DFT results

TM gives Sr2GeO4 (P21/c, no. 14) (remark: doubtful: it includes the strain energy of another functional's geometry) a formation energy of -2.64 eV per atom.
DFT (PBEsol) gives monoclinic BiBa2SbO6 a formation energy of -2.11 eV per atom.
PET-OMat-S (machine-learned potential) gives Ni2Co2TaZr (Imm2, no. 44) a formation energy of -0.28 eV per atom.
r²SCAN+rVV10 gives NiHfGe (Pnma, no. 62) a formation energy of -0.79 eV per atom.
r²SCAN+D3(BJ) predicts that MoTiS4 (Cm, no. 8) has a formation energy of -1.20 eV per atom.
WC predicts that ZnAuPd2 (Fm-3m, no. 225) (remark: doubtful: it includes the strain energy of another functional's geometry) has a formation energy of -0.33 eV per atom.
r2SCAN meta-GGA gives Ba5S4Te (Immm, no. 71) a formation energy of -2.33 eV per atom.
HSE06 hybrid DFT predicts that CuAg2 (Fmmm, no. 69) (remark: doubtful: it includes the strain energy of another functional's geometry) has a formation energy of 0.05 eV per atom.
r2SCAN meta-GGA gives CaMg2S3 (Immm) a formation energy of -1.92 eV per atom.
PBEsol+D3(BJ) gives LaAl3O6 (C2/c) (remark: doubtful: it includes the strain energy of another functional's geometry) a formation energy of -3.09 eV per atom.
mBEEF predicts that Sn2PbK2Se4 (C2/m, no. 12) has a formation energy of -0.75 eV per atom.
optB88-vdW gives HfBaSe3 (Cmcm, no. 63) (remark: doubtful: it includes the strain energy of another functional's geometry) a formation energy of -1.75 eV per atom.
HSE06 hybrid DFT gives ULaAs2 (P4/mmm, no. 123) (remark: doubtful: it includes the strain energy of another functional's geometry) a formation energy of -1.56 eV per atom.
PET-OMat-S (machine-learned potential) gives Ta2TiSe4 (C2/m, no. 12) a formation energy of -0.87 eV per atom.
r2SCAN meta-GGA gives Sn2Si5 (C2/m, no. 12) a formation energy of 0.11 eV per atom.
DFT (PBEsol) gives MoAl2O6 (P42/mnm, no. 136) a formation energy of -2.57 eV per atom.
DFT (PBEsol) gives Co8Mn (I4/mmm, no. 139) a formation energy of 0.06 eV per atom.
DFT (PBEsol) gives Pt12Nb3Ta (Fmm2, no. 42) a formation energy of -0.71 eV per atom.
DFT-LDA predicts that Al4Ir2Cu (P4/mmm, no. 123) (remark: doubtful: it includes the strain energy of another functional's geometry) has a formation energy of -0.59 eV per atom.
MACE-MPA-0 (machine-learned potential) gives Sn2Al3CoSc3 (P-62m, no. 189) a formation energy of -0.57 eV per atom.
BEEF-vdW predicts that VNbRbCsN4 (F-43m, no. 216) has a formation energy of -0.79 eV per atom.
r²SCAN+rVV10 predicts that In5AgY (P4/mmm, no. 123) has a formation energy of -0.30 eV per atom.
DFT (PBEsol) predicts that SnPd3 (I4/mmm, no. 139) has a formation energy of -0.52 eV per atom.
DFT (PBEsol) predicts that Ca2Zn7Ga (P-4m2) has a formation energy of -0.25 eV per atom.
SCAN+rVV10 predicts that MgYSn2 (I4/mmm) (remark: doubtful: it includes the strain energy of another functional's geometry) has a formation energy of -0.53 eV per atom.
PET-MAD-S 1.6 (machine-learned potential) predicts that Sc2MgB6 (P6/mmm, no. 191) has a formation energy of -0.69 eV per atom.
r²SCAN+rVV10 gives zircon-type ScPO4 (I41/amd, no. 141) (remark: doubtful: it includes the strain energy of another functional's geometry) a formation energy of -3.27 eV per atom.
optB86b-vdW predicts that Sc2MnCo2Al (C2/m) (remark: doubtful: it includes the strain energy of another functional's geometry) has a formation energy of -0.38 eV per atom.
optB86b-vdW predicts that Sn3TaS6Se2 (Pm, no. 6) (remark: doubtful: it includes the strain energy of another functional's geometry) has a formation energy of -0.63 eV per atom.
mBEEF gives Be2Zn3SSe4 (Imm2) (remark: doubtful: it includes the strain energy of another functional's geometry) a formation energy of -0.81 eV per atom.
r2SCAN meta-GGA gives GaAl3P3Sb (Amm2, no. 38) a formation energy of -0.53 eV per atom.
rVV10 predicts that a two-dimensional structure of Nb3S4 (P-3m1, no. 164) (thickness 1 layer) has a formation energy of -1.11 eV per atom.